DFT results

r²SCAN run on NbSiAs in P4/nmm finished: colour CIELAB (L*) = 75, colour CIELAB (a*) = 1, colour CIELAB (b*) = -5, colour CIELAB (C*) = 5
r²SCAN run on Pd6GeSb in P4/mmm (remark: metallic, and in good metals electrons carry most of the heat) finished: bulk over shear modulus = 3.31, longitudinal sound speed = 4.58 km/s, transverse sound speed = 2.13 km/s, mean sound speed = 2.40 km/s, Debye temperature = 286 K, minimum lattice thermal conductivity = 0.79 W/(m K)
r²SCAN run on ordered ScIn0.5Al0.5 in Pmmm, No. 47 finished: elastic constant (C44) = 72.4 GPa, elastic constant (C55) = 59.9 GPa, elastic constant (C66) = 74.0 GPa
r²SCAN run on Sr13Si14O in C2/m, No. 12 finished: plasma frequency = 1.57 eV, rms Fermi velocity = 2.66 ×10⁵ m/s, resistivity times mean free path = 57.3 ×10⁻¹⁶ Ω m², lowest plasma frequency = 1.11 eV, highest plasma frequency = 1.97 eV, resistivity times mean free path along best axis = 37.2 ×10⁻¹⁶ Ω m²
r²SCAN shifted to the HSE06 gap run on V2AmRb3O8 in P-3m1, No. 164 finished: onset of direct absorption at 1 per μm = 3.21 eV, calculated onset above band gap = 0.04 eV, onset of direct absorption at 10 per μm = 3.27 eV, direct absorption at 589 nm = 0.00 per μm, efficiency of an ideal solar cell 0.5 μm thick by direct absorption = 1.5 %
r²SCAN+rVV10 run on C3N3Cl3 in C2/c, No. 15 finished: bulk over shear modulus = 1.91, longitudinal sound speed = 3.34 km/s, transverse sound speed = 1.86 km/s, mean sound speed = 2.07 km/s, Debye temperature = 241 K, minimum lattice thermal conductivity = 0.60 W/(m K)
r²SCAN+rVV10 run on PrH2Br in R-3m finished: electron mass (in the ab plane) = 0.72 m_e, electron mass (along c) = 1.4 m_e
r²SCAN+rVV10 run on UCr2Rb2S6 in C2/m, No. 12 finished: electron density of states mass = 1.3 m_e, effective density of conduction states at 300 K = 3.9e+19 per cm³, distance to the next conduction band of its spin = 0.45 eV, distance to the conduction bottom of the other spin = 0.87 eV, hole mass = 5.4 m_e, hole density of states mass = 7.8 m_e
r²SCAN+rVV10 run on MgRaS2 in Pmmn, No. 59 finished: electrons per atom (filled shells, S 3p) = 5.5, band centre from the valence band top (filled shells, S 3p) = -1.44 eV
r²SCAN run on Zn3Au4Sr2Si in P-4m2, No. 115 finished: reflectance (450 nm) = 69 %, reflectance (550 nm) = 70 %, reflectance (633 nm) = 67 %, reflectance (650 nm) = 67 %
r²SCAN+rVV10 run on CePuBr5 in P21/m finished: plasma frequency = 0.16 eV, rms Fermi velocity = 0.42 ×10⁵ m/s, resistivity times mean free path = 924 ×10⁻¹⁶ Ω m², lowest plasma frequency = 0.07 eV, highest plasma frequency = 0.21 eV, resistivity times mean free path along best axis = 534 ×10⁻¹⁶ Ω m²
r²SCAN run on Pd8TeSe2 in C2/m, No. 12 finished: absorption of a small sphere in water (400 to 700 nm) = 17 μm²/μm³, absorption of a small sphere in water (700 to 1350 nm) = 4.9 μm²/μm³